formula  space group  functional  result
Sm3Co2Ge4  C2/m  r²SCAN  volume 19.7 Å³ per atom
Mg$_4$Cu  P4/nbm  r²SCAN  shear modulus 14 GPa; Young's modulus 37 GPa
Ag$_2$InGaTe$_2$Se$_2$  C2  HSE06  calculated least direct gap 1.12 eV
Sn$_5$W$_8$O$_{22}$  P6$_3$/m  r2SCAN+U  bulk modulus 74 GPa
K$_2$Ge(OH)$_6$  R-3  r2SCAN+rVV10  shear modulus 21 GPa; Young's modulus 54 GPa
Sr$_4$Mn$_3$O$_{10}$  Cmce  r2SCAN+U  bulk modulus 116 GPa
cubic SnPd2Pa  Fm-3m, no. 225  r²SCAN  net magnetic moment 0.18 μB per atom
Sb2Te2S  R-3m  r2SCAN+rVV10  formation energy -0.19 eV per atom
(102) Ta$_5$Ga$_3$ surface  I4/mcm  r²SCAN  work function 4.41 eV
TaW4Si10  I4/mmm  r²SCAN  net magnetic moment 0.00 μB per atom
CsLiY$_2$S$_4$  Cmcm  r2SCAN+rVV10  volume 24.5 Å³ per atom
(10-3) Ni$_9$O$_{10}$ surface  P-1  r²SCAN  surface energy 1.01 J/m²